Computed values

When a Ga atom (bonded to 4 O; 3.87 Å from the defect) at interstitial H (charge -1; as H on metal; nearest metals Ga at 1.6 Å, Ga at 2.0 Å, Ga at 2.9 Å, Ga at 3.0 Å and In at 3.1 Å) in amorphous In-Ga-O with In:Ga = 1:2 is calculated with LAK on r2SCAN geometries (remark: such values missed their lab check; a learned potential made the glass; usually not the lowest form at this charge), the quadrupole coupling C_Q of ⁷¹Ga is -4.4 MHz.
When a Ga atom (bonded to 4 O; 3.67 Å from the defect) at interstitial H (charge -1; as H on metal; nearest metals Ga at 1.6 Å, Zn at 1.9 Å, Ga at 3.0 Å, Ga at 3.3 Å and Ga at 3.6 Å) in amorphous Ga-Zn-O with Ga:Zn = 2:1 is calculated with r²SCAN (remark: such values missed their lab check; a learned potential made the glass; usually not the lowest form at this charge; includes a lasting rearrangement of the glass; the sign means little, as η is near 1), the quadrupole coupling C_Q of ⁷¹Ga is 11.8 MHz and the field-gradient asymmetry η is 0.95.